gas-phase ion-pair formation e⁻ + AlCl2(NMe2) → AlCl2⁻ + NMe2⁺ + e⁻ | B2GP-PLYP-D3(BJ)//ωB97X-D3(BJ) (remark: not checked against measurements; a ground state's spin is unsure; the ion is taken intact, though it has a lower isomer) | thermochemical threshold energy at 0 K 10.58 eV
the gas-phase dissociative electron attachment e⁻ + SiF2(OSiH3) → SiF(OSiH3) + F⁻ | PBE0-D3(BJ)//ωB97X-D3(BJ) (remark: not checked against measurements) | thermochemical threshold energy at 0 K 1.35 eV
gas-phase DEA reaction CrCl3 + e⁻ → CrCl2⁻ + Cl | ωB97M-V//ωB97X-D3(BJ) (remark: not checked against measurements) | thermochemical threshold energy at 0 K 0.29 eV
the gas-phase dissociative ionization e⁻ + Zr(OMe)4 → Zr(OMe)3⁺ + OCH3 + 2 e⁻ | PBE0-D3(BJ)//ωB97X-D3(BJ) (remark: not checked against measurements) | thermochemical threshold energy at 0 K 10.52 eV
process (COF)2(g) + e⁻ → CFCFO(g) + O⁺(g) + 2e⁻, parent molecule: oxalyl fluoride | ωB97M-V//ωB97X-D3(BJ) (remark: a ground state's spin is unsure) | thermochemical threshold energy at 0 K 21.47 eV
the gas-phase dissociative ionization e⁻ + AlHBr → AlBr + H⁺ + 2 e⁻ | r2SCAN-D4//ωB97X-D3(BJ) (remark: not checked against measurements) | thermochemical threshold energy at 0 K 15.36 eV
gas-phase dissociative ionization e⁻ + ZnHEt → ZnH⁺ + C2H5 + 2 e⁻ | B2GP-PLYP-D3(BJ)//ωB97X-D3(BJ) (remark: not checked against measurements) | thermochemical threshold energy at 0 K 10.68 eV
process SbOBr(g) + e⁻ → SbO(g) + Br⁺(g) + 2e⁻ | CCSD(T)//ωB97X-D3(BJ) (remark: not checked against measurements) | thermochemical threshold energy at 0 K 14.48 eV